Simulation summary

PBEsol ΔSCF on r²SCAN+rVV10 geometries predicts that a surface Mo atom (bonded to O and 10 Mo, and to In of the adsorbate; 1.1 Å below the adsorbate-free surface's top heavy atom) beside reacted InMe3 (split into CH3In (on Mo) and 2 × CH3 (on Mo)) on Mo(110) surface with a 1/2 ML (2×1) oxygen overlayer in threefold sites (surface coverage 0.89 nm⁻²) (remark: its lab check passed, but had no case like this; other products may be lower) has a Mo 3d5/2 binding energy (referenced to the Fermi level, calibrated to one measured line) of 228.00 eV and a ΔEB(Mo 3d5/2) relative to the substrate line of 0.10 eV.